{"compound": "amorphous Si3N4 surface with 4.3 NH2 nm⁻² and 4.3 NH nm⁻²", "system": "reaction N-H* + Ru(tmm)(CO)3 → N-Ru(CO)3(tmm·H)* (Ru(tmm)(CO)3 = tricarbonyl(trimethylenemethane)ruthenium) at a full inhibitor layer of trichloro(propyl)silane (bound by Si(nPr)Cl3 + H* → SiC3H7Cl2* + HCl; 2.6 per nm²), 1.16 nm² cell", "method": "optB88-vdW//r2SCAN+rVV10", "remark": "not checked against measurements; its edge-sharing tetrahedra may be unusually reactive; one patch of a glass that a learned potential made; the slab has a lower form", "reaction energy (from the separated reactants to the adsorbed products) [eV]": 1.93}
{"compound": "hydroxylated monoclinic HfO2(-111) surface (2.3 terminal OH/nm², 2.3 bridging OH/nm²)", "system": "reacted BuPO3H2 (split into C4H10O3P (on Hf) and H (on O)), coverage 0.76 per nm²", "method": "r2SCAN on r2SCAN+rVV10 geometries", "remark": "other products may be lower", "shift of the vacuum level by the adsorbate (relative to the adsorbate-free surface) [eV]": -0.53}
{"compound": "atomic H adsorbed on clean Au(111)", "system": "coverage 0.86 per nm²", "method": "r2SCAN+rVV10", "remark": "the real surface's reconstruction is left out", "deformation energy of the surface [eV]": 0.07, "interaction energy of the deformed adsorbate and surface [eV]": -2.33, "nonlocal dispersion term of the adsorption energy [eV]": -0.04, "zero-point energy change on adsorption [eV]": 0.13, "highest harmonic wavenumber of the adsorbate [cm-1]": 807}
{"compound": "clean Mo(110)", "system": "reaction [C4H9S]* + Mo(cht)(CO)3 → [C4H9S]Mo(cht)(CO)2* + CO (Mo(cht)(CO)3 = tricarbonyl(cycloheptatriene)molybdenum) at a full inhibitor layer of butanethiol (bound by BuSH → C4H9S* + ½ H2; 5.9 per nm²), less one molecule per cell,, 1.54 nm² cell, gas at 10 Pa", "method": "transition-state theory on optB88-vdW//r2SCAN+rVV10", "remark": "not checked against measurements; a structure isn't fully relaxed; from a constrained structure, not a true saddle; the final products' energy is unknown; with estimated vibrations", "log10 of the net rate per site in s⁻¹, ignoring competing reactions (150 °C)": -52.9, "log10 of the net rate per site in s⁻¹, ignoring competing reactions (250 °C)": -43.5, "log10 of the net rate per site in s⁻¹, ignoring competing reactions (350 °C)": -37.1}
{"compound": "gas-phase reaction Sn(iPr)(NMe2)3 → Sn(NMe2)3 + iPr", "method": "ωB97M-V//PBE0-D3(BJ)", "bond dissociation enthalpy at 298 K [kJ/mol]": 236.8, "Gibbs energy of reaction at 298 K and 1 bar [kJ/mol]": 178, "Gibbs energy of reaction at 500 K and 1 bar [kJ/mol]": 136, "Gibbs energy of reaction at 700 K and 1 bar [kJ/mol]": 94}
{"compound": "single Mo adatom on a pseudomorphic Mo monolayer on Ru(0001)", "method": "r2SCAN+rVV10", "remark": "the added element's arrangement is assumed", "distance to the nearest Mo atom (at its lowest site) [Å]": 2.43, "height above the clean surface's outermost atom (at its lowest site) [Å]": 1.82, "Bader charge (at its lowest site) [e]": -0.01, "magnitude of its Hirshfeld spin moment (at its lowest site) [μB]": 0.00}
{"compound": "reactant complex of the gas-phase ligand exchange Mo(CH2CHCH2)Cp(CO)2 + Zn(C2H5)2 → Mo(C2H5)Cp(CO)2 + Zn(CH2CHCH2)(C2H5)", "system": "singlet", "method": "PBE0-D3(BJ)//ωB97X-D3(BJ)", "remark": "not checked against measurements", "enthalpy at 298 K relative to the separated reactants [kJ/mol]": 25.7}
{"compound": "reaction Ti(N(CH3)2)2Cl2* + SiCl3* → Ti(N(CH3)2)2Cl* + SiCl4* on Si-terminated C54-TiSi2(111)", "method": "harmonic transition-state theory on optB88-vdW//rev-vdW-DF2", "remark": "the same calculation in rev-vdW-DF2 missed its lab check on barriers; further bonds break past the saddle", "log10 of the forward rate constant in s⁻¹ (200 °C, per site at unit coverages)": -2.9, "log10 of the forward rate constant in s⁻¹ (300 °C, per site at unit coverages)": 0.0, "log10 of the forward rate constant in s⁻¹ (400 °C, per site at unit coverages)": 2.1, "log10 of the backward rate constant in s⁻¹ (300 °C, per site at unit coverages)": 9.6}
{"compound": "the gas-phase dissociation SbH2(OiPr) → SbH(OiPr) + H", "method": "r2SCAN-D4//ωB97X-D3(BJ)", "remark": "not checked against measurements", "bond dissociation energy at 0 K [eV]": 2.62}
{"compound": "[Cu(C6H4NO2)(H2O)]⁰(aq)", "system": "distorted T-shaped, singlet, ligand bound by 1 carboxyl O and 1 ring N; ligand, in any protonation state: picolinate", "method": "B3LYP-D4/C-PCM with no outer waters", "remark": "a structure keeps a stray imaginary mode", "bond length from Cu to the ligand's ring N [Å]": 1.947, "bond length from Cu to the ligand's carboxyl O [Å]": 2.222, "bond length from Cu to water [Å]": 1.959}
{"compound": "diamond cubic Si", "space_group": "Fd-3m", "system": "N on Si's site next to interstitial F, charge 0, C1 but nearly Cs symmetry", "method": "RPBE at r2SCAN's lattice", "bond length F-Si (at the defect, 64-site cell, one k-point) [Å]": 1.641, "mean distance from N to 3 Si neighbours (for the defect's N, 64-site cell, one k-point) [Å]": 1.845}
{"compound": "amorphous fluorinated silicon oxide (SiOF) with 7 at.% fluorine (simulation cell Si36F8O68)", "system": "reaction Si-O + H2 → Si-H + H-O of one molecule with one Si-O bond, at one 1.63 Å bond picked for a low product, with the attacked Si bonded to 4 O, and the leaving O to 2 Si at an angle of 123° to the bond", "method": "rev-vdW-DF2 on r2SCAN+rVV10 geometries", "remark": "the same calculation in r2SCAN+rVV10 missed its lab check on reaction energies; the glass is a bond-switching model", "reaction energy (from the free gas and the empty glass, negative if favourable) [eV]": 0.66}
{"compound": "gas-phase dissociation Si(OH)2(OMe)⁺ → Si(OH)2 + OCH3⁺ (rearranged)", "method": "ωB97M-V//ωB97X-D3(BJ)", "remark": "not checked against measurements", "dissociation energy at 0 K [eV]": 3.44}
{"compound": "Al1 Ni1", "space_group": "Pm-3m", "system": "Si-for-Ni substitution (Si_Ni), rich limits set by the pure elements or spontaneous vacancies, ignoring other compounds", "method": "DFT-r2SCAN", "remark": "not checked against measurements", "solution energy (Ni-rich, Si from bulk Si) [eV]": 2.14, "solution energy (Al-rich, Si from bulk Si) [eV]": 1.08}
{"compound": "clean (-111) facet of m-ZrO2", "system": "ligand transfer O* + SOCl2 → O-SOCl* + Cl*, which hands Cl to a top Zr atom (originally bonded to 6 O), 1.33 nm² cell", "method": "rev-vdW-DF2//r2SCAN+rVV10", "remark": "not checked against measurements; the ligand ends on another atom", "reaction energy (from the separated reactants to the product) [eV]": -2.71}
{"compound": "a regular O atom near the interface of amorphous SiO2 on amorphous InGaZnO4", "system": "3.1 Å into the amorphous InGaZnO4 from interface 2, total charge +1, reaction: O-H → H on another O, sought towards the channel's middle", "method": "DFT-HSE06", "remark": "one path at one site in one model; not checked against measurements", "reverse barrier [eV]": 0.10}
{"compound": "the aqueous cleavage of the Hf-O bond of Hf(OH)3-OY(OH)2(H2O) (a cluster model of doped or mixed HfO2) by HF with H3O⁺", "system": "3 further explicit waters, etchant at 1 mol/L, its parts already together, a path on which the metal first binds the new group", "method": "ωB97M-V/C-PCM//B3LYP-D4", "remark": "this method missed its lab check; includes the metal's uptake of water; the metal may hold too few waters; forms with a further bridge, which can be much lower, were left out", "Gibbs energy of the reactant complex relative to the separated reactants (25 °C) [kJ/mol]": -220.9, "Gibbs energy of the first transition state relative to the separated reactants (Hf-F forms, 25 °C) [kJ/mol]": -199.2, "Gibbs energy of the first intermediate relative to the separated reactants (with the bond whole and a new group other than water on the metal, 25 °C) [kJ/mol]": -295.0, "Gibbs energy of the second transition state relative to the separated reactants (2 H transfers, 25 °C) [kJ/mol]": -224.8, "Gibbs energy of the second intermediate relative to the separated reactants (with the bond whole and a new group other than water on the metal, 25 °C) [kJ/mol]": -236.4, "Gibbs energy of the third transition state relative to the separated reactants (Hf-O breaks, 25 °C) [kJ/mol]": -234.9}
{"compound": "clean Cu(111)", "system": "reaction RuCp2 → C10H9Ru* + H* (by C-H scission; RuCp2 = bis(cyclopentadienyl)ruthenium) at a full inhibitor layer of acetylacetone (enol) (bound by Hacac → C5H7O2* + ½ H2; 2.7 per nm²), less one molecule per cell,, 1.48 nm² cell, gas at 10 Pa", "method": "transition-state theory on rev-vdW-DF2//r2SCAN+rVV10", "remark": "not checked against measurements; assumes that the H is carried off; the inhibitors move aside, over an unknown barrier; with estimated vibrations", "log10 of the net rate per site in s⁻¹, ignoring competing reactions (150 °C)": -6.4, "log10 of the net rate per site in s⁻¹, ignoring competing reactions (250 °C)": -5.1, "log10 of the net rate per site in s⁻¹, ignoring competing reactions (350 °C)": -4.2}
{"compound": "gaseous SiCl3(O2CH)⁻", "system": "doublet, anion of: trichloro(formato)silane", "method": "ωB97X-D3(BJ)", "highest Hirshfeld spin population on one Cl atom": 0.20, "Hirshfeld spin population on the formato ligand": 0.03}
{"compound": "gas-phase reaction Mo(thd)3 + H2 → MoH(thd)2 + Hthd", "system": "thd: 2,2,6,6-tetramethyl-3,5-heptanedionato", "method": "r2SCAN-D4//PBE0-D3(BJ)", "remark": "not checked against measurements; the saddle lies below the separated products; oxidative addition wasn't searched", "activation enthalpy at 298 K (one step, from separated reactants) [kJ/mol]": 132.6}
{"compound": "dipolar dissociation (DD) channel e⁻ + ZrCl3(OAc) → [OAc]⁻ + [ZrCl3]⁺ + e⁻ (gas phase)", "method": "B2GP-PLYP-D3(BJ)//ωB97X-D3(BJ)", "remark": "not checked against measurements", "thermochemical threshold energy at 0 K [eV]": 10.04}
{"compound": "gas-phase reaction Sc(NMe2)3 → ScH(NMe2)2 + MeN=CH2", "method": "PBE0-D3(BJ)", "remark": "not checked against measurements; the saddle lies below the separated products", "activation enthalpy at 298 K (one step) [kJ/mol]": 115.7, "activation entropy at 298 K and 1 bar (one step) [J/(mol K)]": 7}
{"compound": "cubic GaAs", "system": "Pt-for-Ga substitution (Pt_Ga), charge -1", "method": "DFT-r2SCAN", "remark": "rough, as its electronic state depends on the k-points", "distance from Pt to As (the 3 nearest As) [Å]": 2.41, "distance from Pt to As (the 4th nearest As) [Å]": 2.43}
{"compound": "regular Si–O bond near the interface between amorphous SiO2 and amorphous HfO2 on top of it", "system": "1.3 Å into the amorphous SiO2 from interface 1, total charge 0, reaction: Si-O + H2O → Si-OH + H-O", "method": "r2SCAN + harmonic transition-state theory", "remark": "one path at one site in one model; only H's modes are counted; no tunnelling; not checked against measurements", "kinetic isotope effect on the forward rate, hydrogen over deuterium (at 125 °C)": 1.6, "kinetic isotope effect on the forward rate, hydrogen over deuterium (at 400 °C)": 1.5, "kinetic isotope effect on the reverse rate, hydrogen over deuterium (at 125 °C)": 1.5, "kinetic isotope effect on the reverse rate, hydrogen over deuterium (at 400 °C)": 1.4}